Calculated properties

carbon on the oxygen site with added hydrogen near the interface of a-HfO2 on a-InGaZn4O7, 0.2 Å into the a-HfO2 from interface 1; TASK (remark: one site in one model; the glass itself may hold the carrier; the passivant doesn't stay bonded at the defect; includes a wider rearrangement of the stack; its depth differs with its charge; the same calculation in HSE06 missed its lab check); transition level above valence band of amorphous InGaZn4O7 (+1/-1): 2.04 eV